First-principles data

crystal & system & theory & remark & result \\
\hline
Al at the Cu(111)/TiN(111) coincidence interface with N-terminated TiN & A = 0.66 nm² per solute, coincidence lattice of 4:3 surface meshes, azimuthal rotation 30°, TiN strained by -2.4% and -2.4% & r²SCAN & not checked against measurements; an idealized interface, with no sites tried inside the TiN; may not be fully relaxed & E$_{seg}$,FS (solute, bulk Cu substitutional site to Cu fracture surface, negative if bound) -0.17 eV \\
Ti solute at the Σ9(221)[1$\bar{1}$0] STGB in fcc Cu & areal solute density 1/0.77 nm⁻² & r²SCAN & not checked against measurements & ΔE$_{seg}$,FS from substitutional bulk Cu, solute in as-cleaved position, negative if bound 0.28 eV \\
tin segregated at the Cu(111)∥C-terminated 3C-SiC($\bar{1}$$\bar{1}$$\bar{1}$) coincidence interface & A = 0.72 nm² per solute, coincidence lattice of 13:9 surface meshes, azimuthal rotation 13.9°, SiC strained by -1.4% and -1.4% & r²SCAN & not checked against measurements; an idealized interface, with no sites tried inside the SiC; includes a transfer of charge that parted faces wouldn't have & free-surface segregation energy, solute on the SiC fracture surface, referenced to a substitutional site in bulk copper (negative if bound) -2.22 eV \\
Zn at the coincidence interface of Cu(111) with N-terminated WC-type TaN(0001) & one solute atom per 0.66 nm², matched at 4:3 surface cells, rotated by 30°, TaN strained by -0.6% and -0.6% & r²SCAN & not checked against measurements; an idealized interface, with no sites tried inside the TaN; the fracture surfaces are metastable & E$_{seg}$,FS (solute, bulk Cu substitutional site to Cu fracture surface, negative if bound) -0.25 eV \\
Si-doped Cu(111)/bilayer graphene coincidence interface & one solute in every 0.66 nm², 12:13 surface cells coincident, 16.1° twist, graphene lattice strained by -1.5% and -1.5% & r2SCAN+rVV10 & not checked against measurements; an idealized interface, with no sites tried inside the graphene & free-surface segregation energy from a substitutional site in bulk Cu (negative if bound) (solute on the graphene fracture surface) 4.67 eV \\
Al segregant at the coincidence interface between Cu(111) and β-Si$_3$N$_4$(0001) & A = 0.50 nm² per solute, coincidence lattice of 9:1 surface meshes, azimuthal rotation 0°, Si$_3$N$_4$ strained by -0.3% and -0.3% & r²SCAN & not checked against measurements; an idealized interface, with no sites tried inside the Si3N4; may not be fully relaxed; the conductor would break within itself first; the fracture surfaces are metastable & E$_{seg}$,FS (solute, bulk Cu substitutional site to Cu fracture surface, negative if bound) -0.07 eV \\
Mn at the Cu(111)/Ta$_2$N(0001) coincidence interface (trigonal Ta$_2$N, Ta-terminated) & A = 0.72 nm² per solute, coincidence lattice of 13:9 surface meshes, azimuthal rotation 13.9°, Ta$_2$N strained by -1.2% and -1.2% & r²SCAN & not checked against measurements; an idealized interface, with no sites tried inside the Ta2N; the conductor would break within itself first & E$_{seg}$,FS (solute, bulk Cu substitutional site to Cu fracture surface, negative if bound) -0.11 eV \\